r2SCAN gives WFeRu2 (space group P4/mmm) a W 5d contribution to N(EF) in states per eV per W atom of 0.36, a Fe 3d contribution to N(EF) in states per eV per Fe atom of 0.67 and a Ru 4d contribution to N(EF) in states per eV per Ru atom of 0.72.

r2SCAN gives MnFeSn₄ (space group I422, #97) a Mn 3d contribution to N(EF) in states per eV per Mn atom of 0.67, a Fe 3d contribution to N(EF) in states per eV per Fe atom of 0.72, a Sn 5s contribution to N(EF) in states per eV per Sn atom of 0.040 and a Sn 5p contribution to N(EF) in states per eV per Sn atom of 0.27.

r2SCAN gives Sc₆GeAs₂Te₃ (space group C2/m, #12) a Sc 3d contribution to N(EF) in states per eV per Sc atom of 0.68, a Ge 4s contribution to N(EF) in states per eV per Ge atom of 0.003, a Ge 4p contribution to N(EF) in states per eV per Ge atom of 0.075, an As 4s contribution to N(EF) in states per eV per As atom of 0.003, an As 4p contribution to N(EF) in states per eV per As atom of 0.046 and a Te 5s contribution to N(EF) in states per eV per Te atom of 0.002.

r2SCAN gives Ba₂Pt₆GeB (space group R3̄m, #166) a Ba 5d contribution to N(EF) in states per eV per Ba atom of 0.17, a Pt 5d contribution to N(EF) in states per eV per Pt atom of 0.18, a Ge 4s contribution to N(EF) in states per eV per Ge atom of 0.010, a Ge 4p contribution to N(EF) in states per eV per Ge atom of 0.18 and a B 2p contribution to N(EF) in states per eV per B atom of 0.21.

r2SCAN gives Hf₃Se₄ (space group C2/m, #12) a Hf 5d contribution to N(EF) in states per eV per Hf atom of 0.83 and a Se 4p contribution to N(EF) in states per eV per Se atom of 0.10.

r2SCAN predicts that Mg2RhIrO6 (space group R3) has a Rh 4d contribution to N(EF) in states per eV per Rh atom of 0.51, an Ir 5d contribution to N(EF) in states per eV per Ir atom of 1.15 and an O 2p contribution to N(EF) in states per eV per O atom of 0.18.

r2SCAN+rVV10 predicts that Bi₃SnSe₆ (space group P2₁/m, #11) has a Bi 6s contribution to N(EF) in states per eV per Bi atom of 0.028, a Bi 6p contribution to N(EF) in states per eV per Bi atom of 0.066, a Sn 5s contribution to N(EF) in states per eV per Sn atom of 0.54, a Sn 5p contribution to N(EF) in states per eV per Sn atom of 0.26 and a Se 4p contribution to N(EF) in states per eV per Se atom of 0.30.

r2SCAN predicts that Sc₂Ti₄Sn₃C₃ (space group C2/c, #15) has a Sc 3d contribution to N(EF) in states per eV per Sc atom of 0.36, a Ti 3d contribution to N(EF) in states per eV per Ti atom of 0.65, a Sn 5s contribution to N(EF) in states per eV per Sn atom of 0.021, a Sn 5p contribution to N(EF) in states per eV per Sn atom of 0.17 and a C 2p contribution to N(EF) in states per eV per C atom of 0.041.